Computed values

OH/NH-terminated β-Si3N4(0001) (6.0 OH/nm², 6.0 NH/nm²), etch step (*N)2(*NH)Si(OH) + HCl(g) → (*N)(*NH)SiCl(OH) + *NH (HCl breaking the Si-N back bond (to *N)), 1.50 nm² surface cell by r²SCAN+rVV10 (remark: one edge is a state of the slab's back; the surface is metastable, as it has a lower form) → calculated gap of the thin slab with its surface states (before the step) 4.63 eV, calculated gap of the thin slab with its surface states (with the products adsorbed) 4.62 eV
α-cristobalite SiO2(101) with 4.9 single silanols per nm², etch step (*O)3SiBr + HF(g) → (*O)3SiF + HBr(g) (HF replacing Br), 1.63 nm² cell by r²SCAN+rVV10 → calculated gap of the thin slab with its surface states (before the step) 6.38 eV, calculated gap of the thin slab with its surface states (at the transition state) 5.72 eV, calculated gap of the thin slab with its surface states (after the step, with any gaseous product gone) 6.68 eV
Si0.5Ge0.5(100)-(2×1), with one H on each dimer atom, etch step (*GeH)(*Si)2SiF + HF(g) → (*GeH)(*Si)SiF2 + *SiH (HF breaking the Si-Si back bond), at the Si that starts bonded to F at 1.62, Si at 2.35, Si at 2.36 and Ge at 2.46 Å, whose 2.36 Å bond breaks, 1.22 nm² cell by HSE06-D3(BJ)//r²SCAN+rVV10 (remark: its k-points omit Γ, so the gap may be too wide; one random arrangement of the alloy) → calculated gap of the thin slab with its surface states (before the step) 2.00 eV, highest occupied level of the slab (before the step, relative to vacuum) -5.46 eV, lowest unoccupied level of the slab (before the step, relative to vacuum) -3.45 eV, calculated gap of the thin slab with its surface states (at the transition state) 2.07 eV, calculated gap of the thin slab with its surface states (with the products adsorbed) 2.15 eV
Si(111), with one H on each top Si atom, etch step (*Si)3Si• + CCl4(g) → (*Si)3SiCl + CCl3(g) (the dangling bond taking Cl from CCl4), 1.15 nm² cell by HSE06-D3(BJ)//r²SCAN+rVV10 (remark: its k-points omit Γ, so the gap may be too wide) → calculated gap of the thin slab with its surface states (before the step) 1.49 eV, highest occupied level of the slab (before the step, relative to vacuum) -5.30 eV, lowest unoccupied level of the slab (before the step, relative to vacuum) -3.80 eV, calculated gap of the thin slab with its surface states (after the step, with any gaseous product gone) 1.85 eV, highest occupied level of the slab (after the step, with any gaseous product gone, relative to vacuum) -5.50 eV, lowest unoccupied level of the slab (after the step, with any gaseous product gone, relative to vacuum) -3.66 eV
H/Ge(100)-(2×1) with H-Ge-Ge-H dimers, etch step (*Ge)2(*GeH)GeH + CF2(g) → (*Ge)2GeH-CF2-*GeH (CF2 inserting into the Ge-Ge dimer bond), 1.28 nm² surface cell by r²SCAN+rVV10 (remark: its k-points omit Γ, so the gap may be too wide) → calculated gap of the thin slab with its surface states (before the step) 1.38 eV, calculated gap of the thin slab with its surface states (at the transition state) 1.08 eV, calculated gap of the thin slab with its surface states (with the products adsorbed) 1.47 eV
(0001)-oriented 4H-SiC with an otherwise H-saturated surface, reaction SiH3* + H* → SiH2* + H2(g) (elimination from an adsorbed fragment; the group's H leaves with the other site's H, and its Si atom bonds to that site) at two neighbouring top atoms (Si-SiH3 and Si-H), 0.98 nm² supercell by HSE06-D3(BJ)//r²SCAN+rVV10 (remark: its k-points omit Γ, so the gap may be too wide) → calculated gap of the thin slab with its surface states (before the step) 3.73 eV, highest occupied level of the slab (before the step, relative to vacuum) -6.53 eV, lowest unoccupied level of the slab (before the step, relative to vacuum) -2.80 eV, calculated gap of the thin slab with its surface states (at the transition state) 2.79 eV, calculated gap of the thin slab with its surface states (after the step, with any gaseous product gone) 3.64 eV, highest occupied level of the slab (after the step, with any gaseous product gone, relative to vacuum) -6.44 eV
bare a-InGaZnO4, etch step *InF + HF(g) → *InF-F + H (on 1 O) (HF splitting its H-F bond; once the site has reacted with 1 HF), at a site with one In that starts bonded to O at 1.98, O at 2.07, O at 2.15, O at 2.56 and F at 2.09 Å, 1.16 nm² cell by HSE06-D3(BJ)//r²SCAN+rVV10 (remark: one patch of a glass that a learned potential made) → calculated gap of the thin slab with its surface states (before the step) 2.91 eV, highest occupied level of the slab (before the step, relative to vacuum) -7.64 eV, lowest unoccupied level of the slab (before the step, relative to vacuum) -4.73 eV, calculated gap of the thin slab with its surface states (with the products adsorbed) 3.03 eV